Computed values

[HSE] MoSeTe in P-6m2, +1.5% biaxial strain in the (0001) plane: calculated VBM–CBM gap = 0.79 eV
[PET-OMAD-S (machine-learned potential)] ordered Zr0.5Ti0.5N in P-6m2, P-6m2 starting geometry: formation energy per atom = -1.85 eV per atom
[r²SCAN] NbW in I41/amd: calculated VBM–CBM gap = 0.00 eV
[GGA-PBEsol] CdMg2Sn in F-43m: formation energy per atom = -0.02 eV per atom
[LDA] NiIrCl6 in C2, [100] axis strained uniaxially by -4.5%: mean atomic volume = 18.6 Å3/atom
[PET-OMat-S (machine-learned potential)] Ag6InSn in P4/mmm, -1.5% biaxial strain parallel to (001): strain energy = 1.035 meV atom⁻¹, avg. in-plane stress (+ = tension) = -0.745 GPa
[GGA-PBE] WAl4 in I4/m, +1.2% biaxial strain parallel to (100) (remark: doubtful: the cells may differ in a second way, such as a distortion that only some of them made, so their differences needn't come from the stated change): mean atomic volume = 15.5 Å3/atom
[PET-OMat-S (machine-learned potential)] CoPt in P63/mmc (remark: without LO-TO splitting): highest-frequency Γ mode without LO–TO splitting = 230 cm^-1
[GGA-PBE] BaTiGa4 in P6/mmm: net magnetic moment μ = 0.21 μB/atom
[rSCAN] Y2ScAlO6 in P-6m2, keeping the La2ScAlO6 lattice: calculated VBM–CBM gap = 3.52 eV
[LDA] ZnSiO3 in R32, +2.4% uniaxial strain along [0001]: strain energy = 6.183 meV atom⁻¹, σ (uniaxial, tension positive) = 9.501 GPa
[PET-MAD-S 1.6 (machine-learned potential)] WRuO4 in Cmmm, -2.4% biaxial strain parallel to (001): mean atomic volume = 10.8 Å3/atom